Relaxed structures from a DFT study of C on Ge's site next to Si on Ge's site in Ge (Fd-3m); at the measured lattice

They can include metastable forms, forms that only their symmetry keeps from distorting, and reference structures, such as a clean host or a free molecule. Many lattices were held, and may come from another functional. Learned potentials proposed many of the starting structures, and made any amorphous part.

A supercell with the defect (1 C, 62 Ge and 1 Si atoms), relaxed in r2SCAN:
64
Lattice="-11.3141 0.0001 0 -0.0001 11.3155 0 0 0 -11.3156" pbc="T T T"
Ge -10.81 0.529 -10.81
Ge -1.933 9.405 -10.817
Ge -4.948 0.713 -10.612
Ge -7.809 3.506 -10.604
Ge -2.129 3.522 -10.605
Ge -10.608 6.362 -10.608
Ge -4.919 6.395 -10.614
Ge -7.785 9.188 -10.602
Ge -0.691 7.856 -9.269
Ge -9.265 10.598 -9.263
Ge -3.474 10.627 -9.257
Ge -6.363 2.122 -9.193
Ge -0.722 2.059 -9.249
Ge -9.195 4.95 -9.192
Ge -3.533 4.955 -9.197
Ge -6.359 7.781 -9.195
Ge -7.81 0.701 -7.811
Ge -2.123 0.703 -7.77
Ge -10.608 3.502 -7.809
Ge -4.946 3.536 -7.774
Ge -7.774 6.361 -7.776
Ge -2.11 6.396 -7.81
Ge -10.607 9.193 -7.776
Ge -4.92 9.199 -7.809
Ge -9.194 2.118 -6.364
Ge -3.533 2.117 -6.355
Ge -6.361 4.948 -6.362
Ge -0.702 4.943 -6.357
Ge -9.194 7.777 -6.364
Ge -3.533 7.782 -6.369
Ge -6.356 10.609 -6.358
Ge -0.706 10.604 -6.354
Ge -4.947 6.359 -4.95
Ge -10.613 0.71 -4.936
Ge -4.901 0.696 -4.902
Ge -7.771 3.532 -4.946
Ge -2.119 3.491 -4.905
Ge -10.608 6.394 -4.916
Ge -7.808 9.188 -4.92
Ge -2.129 9.191 -4.937
Ge -6.348 2.116 -3.529
Ge -3.533 4.941 -3.53
Ge -9.195 4.95 -3.532
Ge -6.363 7.779 -3.535
Ge -0.722 7.835 -3.473
Ge -9.244 10.613 -3.484
Ge -0.735 2.023 -3.437
Ge -3.432 10.618 -3.433
Ge -7.779 0.706 -2.121
Ge -10.613 3.521 -2.125
Ge -4.901 3.487 -2.111
Ge -7.81 6.396 -2.116
Ge -2.122 6.356 -2.117
Ge -4.947 9.197 -2.127
Si -1.907 0.483 -1.897
Ge -10.809 9.395 -1.944
C -0.732 10.663 -0.762
Ge -3.432 2.019 -0.716
Ge -9.244 2.069 -0.711
Ge -6.356 4.943 -0.707
Ge -0.706 4.94 -0.702
Ge -9.265 7.849 -0.697
Ge -3.473 7.845 -0.725
Ge -6.365 10.605 -0.704

A supercell with the defect (1 C, 62 Ge and 1 Si atoms), relaxed in HSE06:
64
Lattice="-11.3141 0.0001 0 -0.0001 11.3155 0 0 0 -11.3156" pbc="T T T"
Ge -10.817 0.521 -10.816
Ge -1.927 9.407 -10.821
Ge -4.946 0.709 -10.61
Ge -7.81 3.504 -10.605
Ge -2.126 3.524 -10.608
Ge -10.608 6.364 -10.608
Ge -4.92 6.393 -10.612
Ge -7.784 9.19 -10.604
Ge -0.719 2.057 -9.254
Ge -0.694 7.855 -9.269
Ge -9.266 10.6 -9.266
Ge -3.471 10.622 -9.259
Ge -6.363 2.12 -9.194
Ge -9.195 4.95 -9.194
Ge -3.533 4.952 -9.197
Ge -6.36 7.781 -9.195
Ge -7.811 0.701 -7.811
Ge -2.123 0.704 -7.774
Ge -10.609 3.501 -7.809
Ge -4.949 3.534 -7.774
Ge -7.777 6.362 -7.776
Ge -2.113 6.394 -7.808
Ge -10.608 9.193 -7.778
Ge -4.92 9.198 -7.807
Ge -9.194 2.119 -6.365
Ge -3.532 2.117 -6.356
Ge -6.362 4.95 -6.364
Ge -0.704 4.943 -6.357
Ge -9.195 7.779 -6.363
Ge -3.533 7.782 -6.366
Ge -6.356 10.61 -6.357
Ge -0.705 10.607 -6.359
Ge -10.613 0.709 -4.937
Ge -4.899 0.697 -4.899
Ge -7.772 3.533 -4.947
Ge -2.119 3.488 -4.901
Ge -10.609 6.395 -4.916
Ge -4.949 6.359 -4.949
Ge -7.809 9.19 -4.918
Ge -2.126 9.193 -4.939
Ge -6.349 2.117 -3.531
Ge -3.532 4.943 -3.531
Ge -9.194 4.951 -3.533
Ge -6.362 7.78 -3.534
Ge -0.718 7.841 -3.471
Ge -9.248 10.612 -3.48
Ge -0.733 2.021 -3.435
Ge -3.429 10.617 -3.431
Ge -7.78 0.707 -2.121
Ge -10.613 3.522 -2.124
Ge -4.898 3.484 -2.111
Ge -7.811 6.396 -2.115
Ge -2.123 6.36 -2.119
Ge -4.946 9.196 -2.124
Si -1.903 0.479 -1.893
Ge -10.817 9.402 -1.936
C -0.731 10.658 -0.756
Ge -3.429 2.016 -0.715
Ge -9.248 2.066 -0.71
Ge -6.356 4.943 -0.709
Ge -0.705 4.945 -0.706
Ge -3.47 7.846 -0.72
Ge -9.266 7.852 -0.698
Ge -6.364 10.607 -0.706

A supercell with the defect (1 C, 62 Ge and 1 Si atoms), relaxed in PBEsol:
64
Lattice="-11.3141 0.0001 0 -0.0001 11.3155 0 0 0 -11.3156" pbc="T T T"
Ge -10.819 0.52 -10.816
Ge -1.921 9.412 -10.825
Ge -4.948 0.71 -10.611
Ge -7.811 3.504 -10.604
Ge -2.126 3.524 -10.607
Ge -10.608 6.363 -10.609
Ge -4.919 6.394 -10.615
Ge -7.784 9.189 -10.604
Ge -0.719 2.055 -9.255
Ge -0.693 7.858 -9.272
Ge -9.268 10.6 -9.267
Ge -3.468 10.624 -9.263
Ge -6.363 2.12 -9.194
Ge -9.196 4.95 -9.193
Ge -3.533 4.953 -9.197
Ge -6.359 7.781 -9.195
Ge -7.812 0.7 -7.811
Ge -2.124 0.704 -7.773
Ge -10.609 3.499 -7.81
Ge -4.949 3.535 -7.774
Ge -7.778 6.362 -7.777
Ge -2.111 6.394 -7.81
Ge -10.608 9.194 -7.777
Ge -4.92 9.199 -7.808
Ge -9.193 2.119 -6.365
Ge -3.534 2.117 -6.357
Ge -0.704 4.942 -6.356
Ge -6.362 4.951 -6.364
Ge -9.195 7.779 -6.363
Ge -3.533 7.782 -6.367
Ge -6.355 10.611 -6.356
Ge -0.705 10.608 -6.358
Ge -10.614 0.71 -4.936
Ge -4.896 0.696 -4.897
Ge -7.771 3.533 -4.948
Ge -2.121 3.487 -4.901
Ge -10.609 6.395 -4.914
Ge -4.949 6.36 -4.95
Ge -7.809 9.189 -4.918
Ge -2.126 9.192 -4.939
Ge -6.348 2.117 -3.531
Ge -3.534 4.944 -3.53
Ge -9.194 4.95 -3.533
Ge -6.363 7.779 -3.534
Ge -0.718 7.841 -3.469
Ge -9.249 10.609 -3.48
Ge -0.741 2.019 -3.433
Ge -3.427 10.616 -3.428
Ge -7.782 0.707 -2.122
Ge -10.614 3.521 -2.125
Ge -4.896 3.481 -2.11
Ge -7.812 6.396 -2.115
Ge -2.123 6.359 -2.118
Ge -4.947 9.196 -2.124
Si -1.902 0.474 -1.888
Ge -10.818 9.402 -1.935
C -0.725 10.662 -0.759
Ge -3.426 2.014 -0.714
Ge -9.249 2.066 -0.708
Ge -6.355 4.942 -0.71
Ge -0.705 4.944 -0.706
Ge -9.268 7.854 -0.699
Ge -3.466 7.85 -0.721
Ge -6.365 10.608 -0.706

A supercell with the defect (1 C, 62 Ge and 1 Si atoms), relaxed in RPBE:
64
Lattice="-11.3141 0.0001 0 -0.0001 11.3155 0 0 0 -11.3156" pbc="T T T"
Ge -10.818 0.523 -10.816
Ge -1.925 9.411 -10.824
Ge -4.946 0.711 -10.611
Ge -7.81 3.505 -10.606
Ge -2.126 3.524 -10.608
Ge -10.608 6.364 -10.609
Ge -4.919 6.394 -10.616
Ge -7.784 9.19 -10.604
Ge -0.716 2.056 -9.254
Ge -0.697 7.858 -9.272
Ge -9.268 10.603 -9.268
Ge -3.469 10.62 -9.262
Ge -6.363 2.121 -9.194
Ge -9.196 4.95 -9.193
Ge -3.533 4.953 -9.197
Ge -6.36 7.781 -9.195
Ge -7.812 0.699 -7.811
Ge -2.124 0.704 -7.774
Ge -10.61 3.5 -7.81
Ge -4.949 3.535 -7.774
Ge -7.777 6.362 -7.777
Ge -2.109 6.395 -7.81
Ge -10.608 9.194 -7.778
Ge -4.92 9.2 -7.808
Ge -9.194 2.119 -6.364
Ge -3.534 2.117 -6.356
Ge -0.705 4.941 -6.355
Ge -6.362 4.95 -6.364
Ge -9.195 7.778 -6.364
Ge -3.533 7.782 -6.367
Ge -6.354 10.612 -6.355
Ge -0.705 10.607 -6.358
Ge -10.615 0.711 -4.935
Ge -4.894 0.694 -4.895
Ge -7.77 3.533 -4.947
Ge -2.119 3.486 -4.9
Ge -10.61 6.395 -4.915
Ge -4.949 6.359 -4.95
Ge -7.809 9.191 -4.919
Ge -2.126 9.194 -4.939
Ge -6.348 2.117 -3.53
Ge -9.194 4.949 -3.533
Ge -3.534 4.943 -3.53
Ge -6.363 7.779 -3.534
Ge -0.716 7.841 -3.47
Ge -9.249 10.607 -3.48
Ge -0.746 2.014 -3.428
Ge -3.423 10.621 -3.425
Ge -7.781 0.707 -2.122
Ge -10.615 3.52 -2.126
Ge -4.894 3.48 -2.108
Ge -7.812 6.396 -2.113
Ge -2.123 6.36 -2.118
Ge -4.946 9.197 -2.125
Si -1.904 0.476 -1.89
Ge -10.817 9.402 -1.937
C -0.732 10.665 -0.762
Ge -3.423 2.01 -0.719
Ge -9.249 2.066 -0.706
Ge -6.354 4.941 -0.71
Ge -0.705 4.944 -0.706
Ge -3.468 7.849 -0.718
Ge -9.268 7.854 -0.702
Ge -6.365 10.607 -0.706
